Calculated properties

Task: estimate the DFT-r2SCAN result for cubic HfMoCo₄ (space group F4̄3m, cubic).
Answer: average Bader volume of Hf 12.8 Å^3, average Bader volume of Mo 16.5 Å^3 and average Bader volume of Co 12.3 Å^3

Q: What does r2SCAN+U give for monoclinic Cs₂Sr₂PuO₆ (space group C2/m, monoclinic)?
A: The formation energy relative to the convex hull is 32 meV per atom and the mass density is 5.52 g/cc.

Task: estimate the DFT-HSE06 result for MgZnRhO4 (space group Imma).
Answer: computed E_gap 1.57 eV

Q: What does r2SCAN+rVV10 give for orthorhombic K₂NaAlSb₂ (space group Ibam, orthorhombic)?
A: The bulk modulus B0 is 22 GPa.

Task: estimate the DFT-r2SCAN result for tetragonal BaRhIrGa₂ (space group P4/nmm, tetragonal).
Answer: bare conduction-electron plasma energy Ep 3.49 eV, minimum Drude plasma frequency over polarization directions 2.64 eV, lowest-energy plasmon 11.77 eV, plasmonic figure of merit −ε′/ε″ at 633 nm 0.03, opaque-surface solar absorptance α_sol 42 % and luminous transmittance T_lum for a 10 nm thin film 22 %

Task: estimate the r2SCAN+U result for triclinic Li₂NiW₂O₈ (space group P1̄, triclinic).
Answer: G 67.6 GPa, E 172 GPa, Poisson's ratio ν 0.27, mass density 7.04 g/cc, bulk modulus −V(∂P/∂V) 124 GPa and elastic anisotropy index Aᵁ 0.24

Q: What does DFT-r2SCAN give for triclinic La₃CoIn (space group P1, triclinic)?
A: The ρ × λ (worst axis) is 49.7 ×10⁻¹⁶ Ω m².

Task: estimate the DFT-r2SCAN result for hexagonal ZrMn₆Sn₆ (space group P6/mmm, hexagonal).
Answer: computed E_gap 0.00 eV

Task: estimate the DFT-r2SCAN result for tetragonal Sc₂MgTiN (space group P4/mmm, tetragonal).
Answer: heat of formation -0.83 eV atom⁻¹

Q: What does r2SCAN+U+rVV10 give for triclinic KMnSn₂Cl₈ (space group P1̄, triclinic)?
A: The mean atomic volume is 26.7 Å³ per atom.

Q: What does DFT-r2SCAN give for tetragonal MoPd₁₂Zn₃ (space group P4/mmm, tetragonal)?
A: The principal EFG component Vzz at the Mo site is 2.91 ×10²¹ V/m², the Mo-site field-gradient asymmetry parameter is 0.00, the magnitude of CQ(Mo) is 1.55 MHz and the highest Mo NQR frequency is 0.465 MHz.

Task: estimate the DFT-r2SCAN result for PaAmO4 (space group P4/mmm).
Answer: electron mass m* in the basal (ab) plane 1.5 m0 and effective mass of electrons along the crystallographic c axis 1.4 m0

Task: estimate the DFT-r2SCAN result for RhPtSi (space group F-43m).
Answer: interband ε2 at 0.5 eV 16, interband ε2 at 0.75 eV 16, interband ε2 at 1 eV 16, interband ε2 at 1.25 eV 17, interband ε2 at 1.5 eV 16 and interband ε2 at 2 eV 19

Task: estimate the DFT-HSE06 result for monoclinic YAg₂F₆ (space group C2/m, monoclinic).
Answer: computed direct band gap 0.89 eV

Task: estimate the r2SCAN+U result for monoclinic BaZnFeF₇ (space group P2₁/c, monoclinic).
Answer: elastic constant C44 31.4 GPa, elastic constant C55 32.0 GPa, elastic constant C66 33.5 GPa, elastic constant C15 7.8 GPa, elastic constant C25 -5.6 GPa and elastic constant C35 6.2 GPa

Q: What does r2SCAN shifted to the HSE06 gap give for monoclinic CsSm(SeO₃)₂ (space group C2/c, monoclinic)?
A: The n(589 nm) at 30° from c is 1.78, the principal refractive index at 589 nm (49° from a) is 1.87 and the refractive index at 589 nm for light polarized along b is 1.89.